Relaxed structures from a DFT study of these cases:
- a Si dangling bond (backed by two N and one O) with added S near the interface of SiO2 on Si3N4
- a Si dangling bond (backed by two N and one O) near the interface of SiO2 on Si3N4

They can include metastable forms and reference structures, such as a clean host or a free molecule. Learned potentials proposed many of the starting structures, and made any amorphous part.

A periodic cell (H10N81O75SSi97, charge +1), relaxed in r2SCAN:
264
Lattice="11.3 0 0 0 11.3 0 0.0291 0.0511 25.4063" pbc="T T T"
Si 6.841 8.652 0.233
O 6.296 10.183 0.153
N 1.784 6.486 0.332
Si 3.184 9.756 0.313
O 9.025 5.873 0.363
N 10.701 7.891 0.426
O 10.419 10.631 0.394
O 4.952 5.962 0.764
N 4.154 8.391 0.821
Si 9.667 2.12 0.883
O 11.075 2.857 0.878
N 1.644 9.288 0.883
Si 1.196 1.946 1.033
Si 6.088 4.861 1.043
N 3.753 11.167 1.107
N 8.217 2.964 1.274
Si 3.467 3.834 1.296
Si 5.476 10.905 1.305
Si 10.014 6.622 1.397
O 2.566 2.526 1.648
N 6.247 1.015 1.704
N 5.092 3.524 1.681
N 6.605 7.983 1.818
N 9.276 0.843 2.034
N 11.205 5.492 1.973
Si 1.529 6.126 1.95
Si 10.64 11.077 1.972
N 0.681 0.863 2.23
Si 7.734 1.503 2.228
N 2.712 4.949 2.326
N 7.08 5.314 2.394
Si 5.002 8.412 2.378
Si 1.318 9.166 2.591
Si 5.472 2.184 2.731
N 5.18 10.049 2.816
Si 7.951 3.952 2.859
Si 7.387 6.963 2.942
N 9.145 7.11 2.884
N 10.992 9.718 2.905
Si 3.739 11.021 2.907
H 10.277 9.001 2.985
N 1.482 7.519 3.071
N 7.038 2.587 3.446
Si 10.975 4.607 3.428
H 3.619 6.864 3.48
N 2.375 10.174 3.525
N 4.286 1.279 3.639
N 0.872 3.416 3.721
N 9.47 3.813 3.661
N 4.401 7.466 3.689
Si 2.383 4.233 3.848
Si 0.72 1.69 3.86
H 9.739 1.852 4.134
N 10.486 1.279 4.487
Si 9.654 6.706 4.522
N 11.152 5.973 4.615
N 6.828 7.363 4.575
N 2.415 5.653 4.732
Si 1.341 6.901 4.729
N 1.961 1.126 4.922
N 3.43 3.513 4.992
Si 3.52 1.854 5.134
N 8.426 5.512 5.067
Si 1.893 10.695 5.123
H 7.384 2.45 5.244
Si 5.242 7.191 5.165
Si 9.032 3.987 5.449
N 0.33 10.384 5.686
Si 10.29 0.281 5.805
N 9.268 7.736 5.85
Si 7.786 6.805 5.915
N 8.073 2.679 5.964
Si 3.306 4.976 5.97
N 4.872 5.642 6.016
N 1.847 7.682 6.213
N 3.085 10.122 6.239
N 8.924 10.65 6.273
H 10.852 4.983 6.364
H 5.562 10.658 6.409
N 10.174 4.282 6.64
N 5.071 8.254 6.556
N 4.185 1.516 6.691
Si 3.359 8.502 6.804
Si 9.299 9.05 6.903
Si 4.295 11.109 6.976
N 10.74 0.826 7.331
N 2.279 5.152 7.375
Si 5.795 5.244 7.438
N 7.012 6.522 7.391
Si 0.363 10.612 7.4
Si 7.48 2.462 7.567
N 6.074 3.519 7.647
N 7.706 9.131 7.75
Si 1.824 6.776 7.752
Si 7.992 10.87 7.762
N 6.808 0.845 7.92
Si 6.338 8.109 7.864
N 10.763 9.255 7.957
Si 4.684 2.532 8.102
N 1.644 0.185 8.151
Si 10.263 3.773 8.243
N 0.596 3.138 8.257
N 3.169 7.67 8.325
Si 0.545 1.474 8.421
N 8.941 2.691 8.506
Si 1.963 4.044 8.641
N 4.228 10.822 8.7
N 3.273 3.07 8.887
N 4.905 5.523 8.851
N 0.584 6.93 8.952
Si 5.674 0.35 9.247
N 8.894 11.146 9.195
Si 0.24 8.584 9.319
Si 2.606 10.946 9.448
Si 4.3 6.998 9.451
N 5.624 8.124 9.469
Si 9.418 1.445 9.602
N 10.225 4.838 9.585
H 5.272 4.964 9.614
N 5.11 1.842 9.715
N 1.697 9.528 9.877
N 11.102 1.258 9.98
H 9.37 4.811 10.123
N 1.709 4.807 10.173
Si 0.246 5.718 10.219
N 6.483 10.624 10.296
Si 3.58 2.283 10.431
N 2.426 0.977 10.675
Si 8.066 11.159 10.687
N 10.902 8.672 10.904
Si 5.871 9.123 10.852
N 8.445 1.563 10.99
N 3.86 6.486 11.04
H 8.794 7.034 11.059
Si 0.658 0.852 11.39
Si 2.928 5.01 11.364
Si 1.174 9.201 11.481
N 3.688 3.472 11.713
Si 9.971 7.528 11.786
N 11.166 6.235 11.85
O 7.044 8.728 11.939
N 4.464 9.177 11.909
N 8.716 10.739 12.24
Si 3.765 7.637 12.325
N 0.952 10.668 12.289
N 2.035 8.001 12.409
Si 9.093 1.156 12.504
N 10.791 1.59 12.604
O 2.232 5.401 12.791
O 5.63 4.751 12.931
Si 1.152 6.601 12.951
Si 7.438 9.932 13.009
N 6.094 11.067 13.03
Si 4.557 3.544 13.254
N 9.628 8.156 13.34
Si 4.61 10.257 13.314
H 10.2 8.973 13.533
O 3.263 11.144 13.525
O 5.438 2.249 13.584
O 8.065 1.621 13.694
N 4.662 7.058 13.757
Si 1.705 10.749 13.816
Si 6.02 5.97 13.924
O 7.471 6.757 13.916
Si 6.523 1.144 13.963
Si 0.135 1.895 14.136
O 1.25 3.055 14.142
O 0.84 6.875 14.531
Si 8.425 7.951 14.541
O 0.904 0.557 14.644
O 3.636 3.753 14.616
O 1.537 9.42 14.688
N 7.573 9.447 14.656
N 4.845 9.559 14.898
O 10.303 2.254 15.211
Si 4.521 7.93 15.247
O 6.191 5.171 15.339
Si 2.272 3.294 15.393
O 6.393 0.536 15.477
Si 1.538 8.016 15.472
Si 6.288 10.195 15.634
O 3.059 7.623 15.848
O 9.126 7.8 15.987
O 2.436 1.885 16.239
O 5.654 7.43 16.325
O 1.53 4.379 16.4
Si 6.339 5.998 16.719
Si 10.267 2.037 16.807
O 10.505 5.81 16.821
O 0.82 8.246 16.895
O 8.766 1.605 17.145
Si 9.311 6.809 17.247
O 6.169 9.969 17.245
O 0.089 0.981 17.27
O 7.834 6.116 17.34
Si 1.697 0.915 17.368
Si 0.24 4.697 17.372
O 1.973 10.591 17.481
O 10.624 3.392 17.583
O 5.466 5.192 17.774
Si 1.221 9.273 18.1
O 4.676 2.84 18.361
Si 7.98 1.836 18.526
O 7.274 3.293 18.576
Si 5.842 10.809 18.596
O 4.388 0.204 18.718
O 6.858 0.731 18.692
O 2.264 1.598 18.732
Si 5.799 3.95 18.735
O 9.672 7.525 18.678
O 11.1 9.723 18.749
O 0.684 5.173 18.84
Si 3.834 1.677 19.112
O 2.106 8.43 19.199
Si 9.978 8.87 19.551
O 9.059 1.564 19.699
O 8.561 9.615 19.777
O 6.024 9.893 19.928
O 5.74 4.631 20.197
O 3.844 6.583 20.224
Si 0.792 5.001 20.436
Si 2.514 7.499 20.477
O 3.956 2.124 20.665
O 1.896 3.843 20.671
Si 7.361 9.905 20.842
O 1.325 6.465 20.933
Si 4.841 5.628 21.093
O 10.588 8.784 21.074
Si 8.969 1.044 21.222
O 10.706 4.521 21.186
O 7.663 0.088 21.483
Si 3.157 3.259 21.49
O 10.237 0.119 21.61
O 2.883 8.485 21.727
O 8.949 2.459 22.041
O 4.003 4.555 21.994
O 5.799 6.556 21.989
O 7.228 8.797 22.018
Si 10.83 10.009 22.134
Si 10.058 3.617 22.393
O 1.111 10.305 22.371
O 2.628 2.466 22.775
Si 6.772 7.487 22.865
O 11.229 2.706 23.038
Si 2.174 9.236 22.955
O 8.084 6.646 23.314
O 9.379 4.556 23.52
O 10.13 9.549 23.523
Si 1.385 2.937 23.655
O 1.426 4.619 23.74
O 1.254 8.176 23.785
O 3.642 6.574 23.979
O 3.198 9.855 24.072
Si 8.356 5.461 24.381
N 6.054 7.848 24.382
Si 2.517 5.517 24.551
O 1.514 1.852 24.874
S 8.185 2.34 24.898
O 6.941 4.841 25.01
Si 4.654 7.214 25.108
Si 9.933 9.297 25.096
O 3.345 4.253 25.16
O 8.418 8.891 25.35
Si 1.057 8.007 25.373

A periodic cell (H10N81O75SSi97, charge +1), relaxed in r2SCAN:
264
Lattice="11.3 0 0 0 11.3 0 0.0291 0.0511 25.4063" pbc="T T T"
Si 9.658 2.914 0.106
O 6.331 10.132 0.087
Si 6.93 8.625 0.237
O 10.755 10.462 0.215
N 1.822 6.417 0.326
Si 3.244 9.726 0.271
O 8.967 5.936 0.411
N 10.76 7.798 0.391
O 11.196 3.117 0.545
O 4.988 5.953 0.841
N 4.252 8.386 0.767
N 1.731 9.212 0.855
Si 1.132 2.049 0.955
N 3.786 11.153 1.04
Si 6.069 4.823 1.204
Si 5.53 10.953 1.201
N 8.541 3.184 1.318
N 9.023 0.486 1.412
Si 3.465 3.804 1.355
Si 10.027 6.643 1.448
N 6.243 1.13 1.455
O 2.511 2.528 1.662
Si 10.621 11.102 1.729
Si 7.816 1.647 1.812
N 5.066 3.542 1.822
N 6.668 7.968 1.82
N 11.194 5.503 2.015
Si 1.528 6.119 1.956
N 0.505 1.011 2.114
N 2.703 4.95 2.336
Si 5.075 8.452 2.349
N 7.129 5.279 2.483
Si 1.323 9.191 2.537
Si 5.571 2.137 2.703
N 5.258 10.102 2.738
Si 8.104 3.905 2.83
N 11.001 9.808 2.78
Si 3.789 11.034 2.842
N 9.165 7.136 2.917
Si 7.41 6.946 2.979
H 10.279 9.122 2.973
N 1.473 7.544 3.059
N 7.188 2.487 3.273
H 3.595 6.995 3.445
Si 10.984 4.653 3.502
N 2.392 10.213 3.45
N 4.341 1.27 3.613
N 0.86 3.442 3.739
N 4.418 7.536 3.662
Si 0.649 1.718 3.781
N 9.511 3.874 3.799
Si 2.373 4.251 3.859
H 9.685 1.942 4.139
N 10.388 1.246 4.355
Si 9.658 6.752 4.565
N 6.819 7.418 4.584
N 2.416 5.686 4.723
N 11.161 6.026 4.662
Si 1.346 6.94 4.725
N 1.937 1.156 4.816
N 3.425 3.534 4.989
Si 1.881 10.731 5.048
Si 3.512 1.87 5.075
N 8.426 5.592 5.119
H 7.428 2.447 5.199
Si 5.23 7.24 5.153
Si 9.01 4.064 5.495
N 0.312 10.422 5.621
Si 10.253 0.314 5.739
Si 7.772 6.881 5.936
N 9.259 7.805 5.862
N 8.05 2.733 5.957
Si 3.303 5.004 5.959
N 4.861 5.687 6.007
N 1.842 7.721 6.205
N 3.056 10.16 6.197
N 8.897 10.696 6.265
H 10.807 5.07 6.426
H 5.538 10.696 6.382
N 5.049 8.299 6.552
N 4.147 1.545 6.66
N 10.137 4.359 6.696
Si 3.338 8.545 6.794
Si 9.282 9.11 6.908
Si 4.267 11.143 6.942
N 10.737 0.881 7.254
Si 0.354 10.661 7.335
N 2.264 5.183 7.362
Si 5.777 5.289 7.431
N 6.988 6.574 7.404
Si 7.445 2.501 7.552
N 6.04 3.557 7.637
Si 1.811 6.807 7.738
N 7.68 9.179 7.75
Si 7.962 10.917 7.745
N 6.774 0.883 7.904
Si 6.311 8.156 7.864
N 10.757 9.317 7.934
N 1.615 0.223 8.127
Si 4.649 2.56 8.075
N 0.563 3.174 8.269
Si 10.229 3.812 8.272
N 3.149 7.705 8.319
Si 0.508 1.508 8.391
N 8.907 2.724 8.503
Si 1.937 4.078 8.626
N 4.199 10.85 8.67
N 4.882 5.558 8.844
N 3.243 3.099 8.873
N 0.557 6.966 8.929
Si 5.641 0.379 9.227
N 8.859 11.188 9.185
Si 0.225 8.627 9.291
Si 4.277 7.031 9.445
Si 2.577 10.979 9.421
N 5.596 8.163 9.469
Si 9.382 1.483 9.599
N 10.2 4.865 9.617
H 5.247 4.992 9.603
N 5.076 1.869 9.695
N 1.681 9.559 9.861
N 11.068 1.28 9.959
N 1.692 4.85 10.157
H 9.354 4.849 10.169
Si 0.229 5.757 10.206
N 6.447 10.664 10.295
Si 3.548 2.306 10.413
N 2.396 1.001 10.658
Si 8.032 11.195 10.679
N 10.882 8.705 10.879
Si 5.848 9.156 10.851
N 8.413 1.599 10.988
N 3.844 6.509 11.037
H 8.775 7.067 11.034
Si 0.629 0.876 11.369
Si 2.907 5.033 11.351
Si 1.155 9.227 11.461
N 3.645 3.482 11.713
N 11.146 6.272 11.836
Si 9.952 7.561 11.759
O 7.028 8.761 11.932
N 4.45 9.194 11.92
N 8.688 10.775 12.235
Si 3.744 7.656 12.321
N 0.928 10.692 12.274
N 2.014 8.027 12.402
Si 9.058 1.191 12.499
N 10.764 1.616 12.6
O 2.208 5.422 12.779
O 5.575 4.751 12.933
Si 1.129 6.623 12.933
Si 7.423 9.956 13.009
N 6.072 11.082 13.046
Si 4.497 3.549 13.265
N 9.602 8.181 13.316
Si 4.597 10.261 13.329
H 10.169 9.001 13.516
O 3.244 11.136 13.535
O 5.377 2.257 13.624
O 8.017 1.66 13.682
N 4.639 7.072 13.757
Si 1.68 10.756 13.8
Si 5.992 5.977 13.906
O 7.442 6.764 13.884
Si 6.487 1.163 13.975
Si 0.082 1.894 14.148
O 1.13 3.114 14.248
O 0.815 6.876 14.516
Si 8.404 7.95 14.513
O 0.906 0.582 14.626
O 3.561 3.762 14.625
O 1.482 9.434 14.682
N 7.566 9.454 14.656
N 4.841 9.565 14.919
O 10.208 2.125 15.22
O 6.183 5.174 15.317
Si 4.503 7.935 15.251
Si 2.222 3.296 15.447
O 6.387 0.543 15.492
Si 1.509 8.021 15.45
Si 6.289 10.2 15.647
O 3.031 7.642 15.833
O 9.115 7.751 15.951
O 2.436 1.861 16.237
O 5.613 7.41 16.344
O 1.512 4.332 16.54
Si 6.316 5.978 16.708
Si 10.227 1.939 16.816
O 10.487 5.766 16.843
O 0.794 8.22 16.879
O 8.767 1.439 17.237
Si 9.29 6.78 17.223
O 0.102 0.944 17.275
O 7.808 6.103 17.34
O 6.204 9.96 17.265
Si 1.707 0.872 17.351
Si 0.163 4.627 17.441
O 1.989 10.548 17.462
O 10.526 3.328 17.555
O 5.46 5.123 17.743
Si 1.219 9.239 18.078
O 4.708 2.745 18.308
Si 7.971 1.764 18.591
O 7.286 3.232 18.559
O 9.663 7.507 18.642
O 2.283 1.539 18.719
Si 5.802 3.88 18.696
O 11.1 9.717 18.711
Si 5.861 10.73 18.653
O 4.397 0.112 18.771
O 6.843 0.675 18.82
O 0.459 5.047 18.974
Si 3.854 1.609 19.088
O 2.072 8.364 19.184
Si 9.997 8.841 19.509
O 9.016 1.558 19.813
O 8.59 9.589 19.778
O 6.056 9.775 19.967
O 5.723 4.562 20.16
O 3.837 6.534 20.189
Si 2.505 7.444 20.463
O 3.957 2.122 20.617
Si 0.713 4.949 20.555
O 1.782 3.755 20.755
Si 7.401 9.771 20.875
O 1.323 6.405 20.955
O 10.644 8.715 21.007
Si 4.834 5.572 21.052
Si 8.952 0.935 21.297
Si 3.138 3.212 21.466
O 10.638 4.535 21.464
O 7.676 11.246 21.564
O 10.253 11.34 21.624
O 2.901 8.43 21.697
O 3.962 4.526 21.943
O 5.809 6.466 21.969
O 7.37 8.581 21.996
Si 10.86 9.913 22.105
O 8.961 2.34 22.182
O 1.129 10.236 22.356
Si 10.096 3.434 22.528
O 2.706 2.376 22.757
Si 6.864 7.288 22.857
Si 2.211 9.183 22.939
O 11.316 2.591 23.1
O 8.101 6.226 23.241
O 10.128 9.356 23.433
Si 1.507 2.858 23.68
O 1.53 4.541 23.728
O 1.311 8.108 23.768
O 3.736 6.51 24.005
O 3.248 9.812 24.024
O 9.372 4.038 24.098
N 6.222 7.697 24.399
Si 8.247 5.326 24.572
Si 2.6 5.458 24.573
O 1.628 1.76 24.867
Si 10.035 9.201 25.032
S 8.945 1.003 25.059
O 6.877 4.685 25.133
Si 4.754 7.16 25.129
O 3.416 4.199 25.199
Si 1.124 7.944 25.36
O 8.507 8.914 25.374

A periodic cell (H10N81O75SSi97, charge +1), relaxed in HSE06:
264
Lattice="11.3 0 0 0 11.3 0 0.0291 0.0511 25.4063" pbc="T T T"
O 6.308 10.135 0.127
Si 6.886 8.621 0.246
N 1.8 6.446 0.345
Si 3.225 9.716 0.3
O 10.579 10.54 0.254
O 8.979 5.927 0.39
N 10.732 7.837 0.42
Si 9.605 2.292 0.585
O 11.093 2.886 0.686
O 4.998 5.917 0.804
N 4.21 8.365 0.806
N 1.69 9.246 0.868
Si 1.182 1.992 1.007
Si 6.12 4.796 1.112
N 3.777 11.139 1.076
N 8.346 3.14 1.282
Si 3.483 3.828 1.345
Si 5.509 10.908 1.265
Si 10.014 6.619 1.429
N 9.241 0.852 1.589
N 6.266 1.046 1.582
O 2.536 2.552 1.687
N 5.091 3.511 1.749
N 6.638 7.962 1.828
Si 10.633 11.121 1.798
Si 7.776 1.619 2
N 11.198 5.486 2
Si 1.521 6.124 1.971
N 0.642 0.908 2.171
N 2.715 4.962 2.341
N 7.114 5.282 2.444
Si 5.044 8.419 2.374
Si 1.3 9.192 2.56
Si 5.53 2.142 2.722
Si 8.053 3.905 2.815
N 10.972 9.789 2.805
N 5.215 10.062 2.786
N 9.155 7.118 2.902
H 10.258 9.079 2.927
Si 3.761 11.017 2.876
Si 7.399 6.928 2.964
N 1.456 7.543 3.069
N 7.113 2.525 3.369
Si 10.977 4.63 3.479
H 3.624 6.893 3.458
N 2.376 10.188 3.49
N 4.315 1.262 3.625
N 0.86 3.42 3.726
N 4.402 7.494 3.68
Si 0.69 1.69 3.805
N 9.493 3.85 3.755
Si 2.368 4.234 3.849
H 9.735 1.946 4.146
N 10.428 1.25 4.381
Si 9.651 6.729 4.542
N 11.155 6.003 4.645
N 6.817 7.392 4.575
N 2.403 5.664 4.722
Si 1.341 6.922 4.724
N 1.95 1.14 4.864
N 3.42 3.522 4.987
Si 3.515 1.859 5.096
N 8.424 5.568 5.098
Si 1.884 10.716 5.083
H 7.42 2.453 5.2
Si 5.234 7.211 5.157
Si 9.014 4.04 5.471
N 0.313 10.414 5.645
Si 10.268 0.308 5.753
N 9.257 7.784 5.846
Si 7.775 6.86 5.92
N 8.056 2.719 5.955
Si 3.3 4.991 5.955
N 4.86 5.667 6.007
N 1.853 7.699 6.203
N 3.061 10.144 6.222
N 8.909 10.684 6.261
H 10.816 5.042 6.389
H 5.541 10.67 6.411
N 5.054 8.279 6.546
N 4.164 1.533 6.669
N 10.149 4.334 6.667
Si 3.347 8.527 6.792
Si 9.285 9.093 6.891
Si 4.27 11.131 6.96
N 10.729 0.865 7.281
N 2.274 5.172 7.361
Si 5.781 5.275 7.426
N 6.99 6.559 7.388
Si 0.344 10.648 7.356
Si 7.456 2.493 7.548
N 6.051 3.547 7.637
Si 1.825 6.795 7.737
N 7.683 9.167 7.726
Si 7.967 10.902 7.735
Si 6.317 8.141 7.846
N 6.782 0.875 7.902
N 10.753 9.294 7.934
N 1.618 0.214 8.125
Si 4.665 2.548 8.075
N 0.574 3.165 8.261
Si 10.242 3.804 8.252
N 3.16 7.694 8.318
Si 0.519 1.501 8.396
N 8.919 2.719 8.494
Si 1.948 4.069 8.62
N 4.201 10.847 8.684
N 4.895 5.548 8.842
N 3.254 3.089 8.865
N 0.574 6.957 8.926
Si 5.65 0.373 9.224
N 8.868 11.17 9.17
Si 0.233 8.613 9.286
Si 4.294 7.022 9.436
Si 2.578 10.977 9.419
N 5.612 8.153 9.456
Si 9.399 1.465 9.57
N 10.215 4.864 9.594
H 5.268 4.989 9.6
N 5.081 1.861 9.693
N 1.683 9.555 9.851
N 11.078 1.272 9.959
N 1.707 4.844 10.148
H 9.37 4.843 10.144
Si 0.243 5.75 10.195
N 6.46 10.656 10.284
Si 3.551 2.3 10.401
N 2.394 1 10.652
Si 8.045 11.189 10.662
Si 5.87 9.145 10.836
N 10.898 8.689 10.876
N 8.431 1.587 10.96
N 3.862 6.501 11.028
H 8.797 7.041 11.022
Si 2.923 5.03 11.337
Si 0.641 0.867 11.364
Si 1.166 9.218 11.45
N 3.653 3.479 11.695
N 11.169 6.262 11.829
Si 9.97 7.543 11.751
O 7.058 8.757 11.909
N 4.482 9.177 11.912
N 8.708 10.775 12.216
Si 3.762 7.649 12.31
N 0.945 10.682 12.263
N 2.035 8.025 12.386
Si 9.073 1.188 12.472
N 10.779 1.597 12.601
O 2.228 5.421 12.765
O 5.566 4.747 12.944
Si 1.154 6.624 12.922
Si 7.449 9.951 12.986
N 6.099 11.074 13.023
Si 4.495 3.534 13.246
N 9.608 8.167 13.302
Si 4.63 10.249 13.311
H 10.172 8.986 13.502
O 3.277 11.118 13.499
O 8.024 1.682 13.632
O 5.383 2.247 13.591
N 4.652 7.077 13.754
Si 1.718 10.746 13.775
Si 6.507 1.168 13.933
Si 5.991 5.973 13.91
O 7.443 6.756 13.889
Si 0.069 1.845 14.167
O 1.046 3.116 14.325
O 0.855 6.888 14.506
Si 8.41 7.945 14.499
O 0.974 0.582 14.609
O 3.535 3.714 14.586
N 7.589 9.456 14.633
O 1.522 9.435 14.666
N 4.876 9.577 14.909
O 10.169 1.937 15.238
Si 4.533 7.949 15.243
O 6.17 5.18 15.324
Si 2.213 3.292 15.448
Si 1.546 8.031 15.444
O 6.431 0.56 15.453
Si 6.327 10.222 15.618
O 3.066 7.66 15.834
O 9.119 7.76 15.938
O 2.438 1.877 16.266
O 5.652 7.435 16.33
O 1.572 4.382 16.521
Si 6.335 5.999 16.701
Si 10.259 1.914 16.841
O 10.529 5.814 16.84
O 0.83 8.245 16.869
Si 9.304 6.794 17.211
O 6.269 10.028 17.244
O 0.143 0.957 17.34
O 7.834 6.097 17.313
Si 1.745 0.881 17.39
O 8.853 1.444 17.431
O 10.564 3.365 17.421
Si 0.207 4.657 17.389
O 2.012 10.558 17.503
O 5.478 5.176 17.758
Si 1.235 9.241 18.09
O 4.72 2.808 18.34
O 7.291 3.282 18.573
O 9.645 7.518 18.637
Si 5.916 10.78 18.635
O 4.464 0.175 18.728
O 2.328 1.548 18.749
Si 7.994 1.842 18.716
Si 5.813 3.94 18.715
O 11.11 9.697 18.727
O 6.917 0.698 18.912
O 0.507 5.003 18.931
Si 3.896 1.644 19.105
O 2.077 8.364 19.195
Si 9.999 8.831 19.522
O 8.601 9.595 19.803
O 6.063 9.795 19.928
O 8.934 1.789 20.061
O 5.754 4.614 20.176
O 3.837 6.542 20.192
Si 0.744 4.908 20.508
Si 2.498 7.432 20.467
O 4.002 2.119 20.645
O 1.836 3.745 20.74
O 1.318 6.377 20.917
Si 7.382 9.77 20.864
O 10.639 8.683 21.021
Si 4.841 5.603 21.066
Si 8.955 0.873 21.375
O 10.651 4.459 21.35
Si 3.177 3.218 21.481
O 7.663 11.231 21.588
O 10.268 11.289 21.566
O 2.874 8.405 21.717
O 3.99 4.538 21.944
O 5.784 6.51 21.986
O 7.303 8.63 22
Si 10.868 9.874 22.116
O 1.129 10.22 22.36
O 9.024 2.159 22.552
Si 10.171 3.564 22.614
O 2.752 2.415 22.791
Si 6.818 7.348 22.881
Si 2.203 9.167 22.961
O 0.082 2.639 23.057
O 8.089 6.402 23.267
O 10.129 9.383 23.458
Si 1.541 2.9 23.698
O 1.511 4.578 23.736
O 9.383 4.307 23.796
O 1.284 8.116 23.791
O 3.699 6.533 24.018
O 3.23 9.8 24.053
S 8.872 1.33 24.191
N 6.145 7.755 24.401
Si 8.317 5.357 24.487
Si 2.57 5.49 24.591
O 1.652 1.817 24.892
O 6.917 4.737 25.043
Si 4.725 7.159 25.144
Si 9.982 9.225 25.057
O 3.373 4.215 25.196
Si 1.09 7.967 25.383
O 8.459 8.902 25.359
